Computed values

Within HSE06, the Cu1 Si4 Ti4(0 1 0) surface (space group C2/m) (thickness t = 5.4 Å) is found to have a density of states within about 0.2 eV of the Fermi level of 0.585 states/eV per atom.
A neutral zirconium-on-tantalum antisite defect in Ir6 Ta1 Zr1 (space group P4/mmm) (supercell size: 32 atoms, reference: pure elements) was studied in r²SCAN, where its defect formation energy equals -0.2 eV.